[DFT-r2SCAN] La2Sn2S3OCl2 (Pm): electron effective mass m* = 0.48 m_e
[DFT-r2SCAN] Mg2 S1 Te6 Zn5 (R3m): electron effective mass m* = 0.24 m_e
[DFT-PBEsol] Cl1 Li4 N1 (R3̄m), under biaxial strain of +1% in the (0001) plane, other dimensions fixed: electron effective mass m* = 0.43 m_e
[r2SCAN+D3(BJ)] La1 O3 Tl1 (P6₃/mmc): electron effective mass m* = 0.39 m_e